Calculated properties

MoN (P63/mmc), (10-10) surface, 9.8 Å film by r2SCAN+D3(BJ)-ATM → vacuum work function 4.80 eV [experimental value: MoN (phase not stated): work function 5.33 eV (capacitor top electrode material)]
orthorhombic ZrTi7N4 (010) (Amm2), 7.0 Å film by PBE → vacuum work function 3.56 eV